Computed values

* Ra$_{5}$AmO$_{6}$ (C2/m): hybrid DFT (HSE06) theoretical band gap 0.00 eV
* NpSiH (Cmcm): DFT (r2SCAN) interband ε2 (0.5 eV) 48, interband ε2 (0.75 eV) 35, interband ε2 (1 eV) 27, interband ε2 (1.25 eV) 21, interband ε2 (1.5 eV) 18, interband ε2 (2 eV) 15
* Sc$_{4}$ZrIn$_{5}$ (P4/mmm): DFT (r2SCAN) permittivity at 633 nm (ε1) 4.5, permittivity at 633 nm (ε2) 18
* Sr$_{2}$PdSi$_{2}$ (C2/m): DFT (r2SCAN) shear modulus 26.1 GPa, Young's modulus 67.4 GPa, Poisson ratio 0.29, density 4.47 g/cm³, hydrostatic bulk modulus 52.5 GPa, universal anisotropy index 0.37
* CaAuF$_{4}$ (I4/mcm): DFT (r2SCAN) field gradient Vzz (Ca) 1.78 ×10²¹ V/m², field gradient's asymmetry (Ca) 0.00, quadrupole coupling size (Ca) 1.76 MHz, highest NQR line (Ca) 0.377 MHz, field gradient Vzz (F) 11.0 ×10²¹ V/m², field gradient's asymmetry (F) 0.27
* LiPaNS (R$\bar{3}$m): DFT (r2SCAN) mean Bader basin volume (Li) 3.4 Å³, mean Bader basin volume (Pa) 18.8 Å³, mean Bader basin volume (N) 13.1 Å³, mean Bader basin volume (S) 31.2 Å³
* Cu$_{3}$ZnGa (Cmcm): DFT (r2SCAN) reflectance (450 nm) 53 %, reflectance (550 nm) 65 %, reflectance (633 nm) 80 %, reflectance (650 nm) 81 %
* CsAgLaBr$_{6}$ (C2): r2SCAN+rVV10 shifted to the HSE06 gap refractive index at 589 nm (at 19° from a) 1.75, refractive index at 589 nm (at 27° from c) 2.15, refractive index at 589 nm (at 7° from b) 3.01
* HfZr2Cu (P4/mmm): DFT (r2SCAN) states at Fermi level with spin-orbit coupling 0.59 per eV per atom, cohesive energy with spin-orbit coupling 5.36 eV/atom
* Ti$_{6}$CoP$_{2}$ (P$\bar{6}$2m): DFT (r2SCAN) elastic constant (C11) 289 GPa, elastic constant (C12) 108 GPa, elastic constant (C13) 101 GPa, elastic constant (C33) 225 GPa, elastic constant (C44) 109 GPa
* In$_{5}$Ga$_{2}$ (P4/mbm): DFT (r2SCAN) states at the Fermi level 0.43 per eV per atom
* La$_{3}$FeInS$_{7}$ (P6$_{3}$): DFT (r2SCAN) hole mass (in the ab plane) 47 m_e, hole mass (along c) 1.7 m_e
* C22H10N8PtS8 (P-1): r2SCAN+rVV10 shifted to the HSE06 gap theoretical onset above band gap 0.01 eV, onset of direct absorption at 10 per μm 0.89 eV, efficiency of an ideal solar cell 0.5 μm thick by direct absorption 14.6 %
* NbPd2Pt9 (P4/mmm): DFT (r2SCAN) absorption of a small sphere in water (400 to 700 nm) 12 μm²/μm³, absorption of a small sphere in water (700 to 1350 nm) 2.5 μm²/μm³
* Co2Sc3B2N3 (I4/mmm): DFT (r2SCAN) quadrupole coupling size (B) 0.846 MHz, highest NQR line (B) 0.423 MHz
* LaAuGa$_{2}$ (Cmcm): DFT (r2SCAN) states at the Fermi level per eV per atom of its element (La 5d) 0.72, states at the Fermi level per eV per atom of its element (La 4f) 0.096, states at the Fermi level per eV per atom of its element (Au 5d) 0.12, states at the Fermi level per eV per atom of its element (Ga 4s) 0.040, states at the Fermi level per eV per atom of its element (Ga 4p) 0.38